{"compound": "the gas-phase protolysis NiHCl + H2 → NiH2 + HCl", "method": "ωB97X-D3(BJ)", "remark": "a ground state's spin is unsure", "d(Ni–H) of the new bond in the first product [Å]": 1.54, "first-product Mayer bond order for the newly created Ni–H bond": 0.93, "Ni Hirshfeld charge (first product) [e]": 0.29}
{"compound": "gas-phase protolysis NiH(tmeda)Cl + H2 → NiH2(tmeda) + HCl", "system": "tmeda: tetramethylethylenediamine", "method": "ωB97X-D3(BJ)", "d(Ni–H) of the new bond in the first product [Å]": 1.46, "first-product Mayer bond order for the newly created Ni–H bond": 0.97, "Ni Hirshfeld charge (first product) [e]": -0.15, "H-Cl distance (new bond, second product) [Å]": 1.28, "Mayer bond order of the second product's new hydrogen–chlorine bond": 0.99}